Calculated properties

| Compound | Symmetry | Case | Theory | Remark | Result |
|---|---|---|---|---|---|
| bixbyite In2O3 | Ia-3 | Al on In's site next to Mg on In's site, charge 0, spin 1/2, on the In site with 6 O at a mean 2.18 Å and the In site with 6 O at a mean 2.19 Å, about C1 symmetry, nucleus: In with 6 O at 2.10 to 2.26 Å, 3.93 Å from the atom with the most spin | HSE06 hybrid DFT | a lower, rearranged state exists; the isotropic part lacks core polarization | indium-115 isotropic HFC constant -30.9 MHz; ¹¹⁵In dipolar hyperfine coupling T (A∥ = A_iso + 2T) 0.25 MHz |
| Ni(CH2CHCH2)2(g) + 7 H2(g) → Ni(s) + 6 CH4(g) | - | - | ωB97M-V with measured sublimation enthalpies | this method missed its lab check | ΔH_rxn(298 K) -7.55 eV |
| carbon | Fd-3m | S at a substitutional site (S_C), net spin moment: 1 μB for charge +1, 0 μB for charge 0 | DD-r2SCAN | such values missed their lab check | PL band width W(0 K) for hole capture by the 0 state 0.38 eV |
| wurtzite AlN | P63mc | Ca on Al's site next to Ca on Al's site, charge -1, spin 1/2, about Cs symmetry, nucleus: Al with 4 N at 1.84 to 1.91 Å, 2.99 Å from the atom with the most spin | HSE06 hybrid DFT | the isotropic part lacks core polarization | isotropic hyperfine parameter a for ²⁷Al 0.50 MHz; ²⁷Al anisotropic hyperfine constant b (A∥ = a + 2b) 0.47 MHz |
| amorphous InGaZnO4 with a surface OH density of 6.9 nm⁻² | - | surface O atom (bonded to Ga, and to Ti of the adsorbate; 0.4 Å below the adsorbate-free surface's top heavy atom) beside the adsorbed product of the step O-TiCl3* + H2O → O-TiCl2(OH)* + HCl (earlier: TiCl4 binds at O-H and loses Cl as HCl), θ = 0.86 nm⁻² | r2SCAN on r2SCAN+rVV10 geometries | one small patch, and a learned potential made the glass; the surface is metastable, as it has a lower form; the product may have lower forms | initial-state Bader charge of O (no core hole) -1.09 e; Bader charge of O with the core hole (hole charge included) -0.69 e |
| surface reaction HCOOH_ads → HCO_ads + OH_ads on Rh(111) with a F precoverage of 9.9 × 10¹⁴ atoms/cm² | - | simulation cell of 1.01 nm² in the surface plane | RPBE//rev-vdW-DF2 | the layer rearranges into a higher form than its reference, and a lower one may exist; the clean surface's value is doubtful | transition-state destabilization relative to the clean surface, both energies referenced to the gas (positive = less stable) 1.10 eV |
| titanium disilicide | Cmcm | Nb-on-Ti substitution (Nb_Ti) | r2SCAN meta-GGA | - | partial charge on niobium from Bader analysis 0.90 e; atomic magnetic moment of niobium 0 μ_B; relaxation volume 2.2 Å^3; nearest Nb–Si separation 2.61 Å; nearest Nb–Ti separation 3.33 Å |
| elementary step CH2CH* → C2H2* + H* at the Si/Ti-terminated (0001) surface of Ti5Si3 | - | - | harmonic transition-state theory on r2SCAN+rVV10//rev-vdW-DF2 | the same calculation in rev-vdW-DF2 missed its lab check on barriers; run without spin, with rev-vdW-DF2's change with spin added; the program warned about an electronic state; no saddle, as the path falls straight to the products | log10 of the reverse rate constant in s⁻¹ at 300 °C, per site at unit coverages -4.7 |
| vacant O site with H and F introduced, near the interface of amorphous HfO2 on amorphous InGaZnO4 | - | 5.7 Å deep in a-HfO2, measured from interface 1 | r2SCAN meta-GGA | one site in one model; one charge is only metastable; the same calculation in HSE06 missed its lab check | +2/0 CTL referenced to the VBM of amorphous InGaZnO4 2.84 eV |
| otherwise H-terminated Ge(001)-(2×1) | - | reaction SiH3* + H* → SiH2* + H2(g) (elimination from an adsorbed fragment; the group's H leaves with the other site's H) at neighbouring atoms of two dimers in one row (Ge-SiH3 and Ge-H), 2.56 nm² slab cell | transition-state theory on HSE06-D3(BJ)//r2SCAN+rVV10 | not checked against measurements | common logarithm of the reaction rate constant over the barrier (s⁻¹) at T = 300 °C -5.9; common logarithm of the reaction rate constant over the barrier (s⁻¹) at T = 400 °C -2.7; common logarithm of the reaction rate constant over the barrier (s⁻¹) at T = 500 °C -0.4 |
| amorphous AlOF (a-AlOF) | - | ligand transfer F* + SiBr4 → Br* + SiFBr3, which hands Br to a top Al atom (originally bonded to 4 F and 2 O), lateral cell area of 1.39 nm² | RPBE//r2SCAN+rVV10 | not checked against measurements; one site of one small amorphous model; the starting site has a lower form | E_ads before reaction (negative = bound) 0.12 eV; E_rxn, isolated reactants to isolated products 0.04 eV; reaction energy before product desorption, relative to the separated reactants 1.38 eV |
| Al-W co-doped m-HfO2 (P21/c), 12.5 cat% Al and 6.25 cat% W | - | no applied stress, one SQS realization with cell contents Hf26Al4W2O64 | DFT (PBEsol) | not checked against measurements | relative energy (polar Pca2_1 phase = 0) -75.5 meV per formula unit |
| H diffusion along the coincidence interface of Mo(110) with TiN(001) | - | commensurate 12:10 interface supercell, rotated 26.2°, TiN strained -1.9%/-4.1% | DFT (PBEsol) | the same calculation in r2SCAN missed its lab check; an idealized interface | activation energy for diffusion along [-111] (including any defect formation energy) 0.59 eV; activation energy for diffusion along [1-12] (including any defect formation energy) 0.59 eV; activation energy in the easiest direction minus the bulk value 0.43 eV; Q_gb,min − Q_bulk + E_seg -0.60 eV |
| TaN | P-6m2 | I trapped at a vacancy of N, I next to 6 Ta and 8 N | r2SCAN meta-GGA | not checked against measurements; the small cell strains the interstitial, raising its energy; the small cell strains the trapped impurity, raising its energy | vacancy trapping energy of interstitial iodine neglecting zero-point energy (positive when trapping is favorable) 8.40 eV; interstitial I–vacancy binding energy including zero-point energy (positive = attractive) 8.40 eV |
| orthorhombic antipolar HfO2 (space group No. 61, Pbca) containing holmium on 6.25% of its cation sites and charge-balancing oxygen vacancies on 1.56% of its O sites | - | no applied stress, one SQS realization with cell contents Hf30Ho2O63 | DFT (PBEsol) | not checked against measurements | smallest of the three pseudocubic lattice parameters 5.022 Å; intermediate pseudocubic lattice constant 5.066 Å; long-axis lattice parameter of the pseudocubic cell 5.232 Å |
| the intermediate in the aqueous cleavage of the Ga-N bond of GaCl2(H2O)-NHGa(OH)2(H2O) (a cluster model of GaN) by H2O2 (keeping its O-O bond) | - | 3 further explicit waters, etchant at 1 mol/L, a path on which the metal first binds the new group; at this point: with the bond whole and a new group other than water on the metal | B3LYP-D4/C-PCM | - | length of the Ga–N bond to the leaving group 1.957 Å |